According to GGA-PBEsol, a neutral Ag-on-Sc antisite in ScHfAg4 [P4/mmm] (24-atom cell) has an electronic DOS in a window of about ±0.4 eV centered on the Fermi energy of 0.496 states/eV per atom.